Computed values

Calculations on the (110) surface of TiAu4 [I4/m] with r2SCAN meta-GGA yield a work function of 4.98 eV.

Calculations on MnAu6Zn [Cmce] with r2SCAN meta-GGA (remark: the magnetic order is undecided) yield a net magnetization of 0.55 μB per atom.

With r2SCAN+D4, we obtain for WO2I2 (tungsten dioxydiiodide) [I4/m] a net magnetization of 0.00 μB per atom.

Calculations on CuSiO [C222] with r2SCAN meta-GGA yield a crystallographic density D_x of 4.35 g/cc, a ΔE vs. competing phases of 109 meV per atom, a crystal binding energy relative to isolated atoms of 5.24 eV atom⁻¹ and an electronic density of states at the Fermi level N(E_F) of 0.17 per eV per atom.

Calculations on the (10-11) surface of ZrSn2O6 [P-31m] with r2SCAN meta-GGA yield a surface formation energy of 1.20 J/m2.

Calculations on the (13-41) facet of Ti3V2Os3 [R-3m] with r2SCAN meta-GGA yield a surface formation energy of 3.17 J/m2.

Calculations on Ni2Zn2H [Cmce] with r2SCAN meta-GGA yield a net magnetization of 0.00 μB per atom.

Calculations on LaAgSb2O5 [Pc] with r2SCAN+rVV10 yield a formation energy from the elements of -1.88 eV atom⁻¹.